Calculated properties

## Tl3TiOF5 [P1, no. 1], point defect Nb_Ti, substitution level 1/4
DFT-PBEsol results
substitutional energy: 2.34 eV